Computed values

- InNi$_{3}$ (P6$_{3}$/mmc): DFT-HSE06 density of states within about 0.4 eV of the Fermi level 0.366 states/eV per atom, spin polarisation near the Fermi level -23.28 %, largest spin moment on one atom 0.613 μB
- Zn2SSe (R3m), -1% biaxial strain in the (0001) plane: DFT-PBEsol volume 20.4 Å³ per atom
- MgHg3O4 (P-43m): MACE-MPA-0 (machine-learned potential) energy of formation -0.92 eV per atom
- AgCo$_{2}$Hf (P4/mmm): DFT-PBEsol elastic constant C12 121.3 GPa, elastic constant C13 152.5 GPa, elastic constant C33 257.2 GPa, elastic constant C44 125.5 GPa, largest spin moment on one atom 0.531 μB, Poisson's ratio (Hill average) 0.287